## near-interface O interstitial in SiO2/Si(001), 7.0 Å into the Si from interface 1, bonded to 2 Si at charge 0
HISS results
remark: one site in one model; shallow levels aren't counted
q for all E_F within the Si band gap: 0.00 e

## O vacancy near the interface of HfO2/SiO2 on Si(110), 0.2 Å into the amorphous SiO2 from interface 1, the upper (110) face of Si against SiO2, at a site bonded to 2 Si
HISS results
remark: one site in one model; shallow levels aren't counted
q for all E_F within the Si band gap: 0.00 e